Crystal & Theory & Remark & Result \\
\hline
gas-phase dissociative ionization e⁻ + BMe2I → BMe2 + I⁺ + 2 e⁻ & B2GP-PLYP-D3(BJ)//ωB97X-D3(BJ) & not checked against measurements & thermochemical onset at 0 K 13.93 eV \\
gas-phase reaction In(OEt)3 → In(OH)(OEt)2 + C2H4 & transition-state theory on CCSD(T)//PBE0-D3(BJ) & not checked against measurements & log10[k∞(200 °C)/s⁻¹] -14.4; log10[k∞(300 °C)/s⁻¹] -9.4; log10[k∞(400 °C)/s⁻¹] -5.9 \\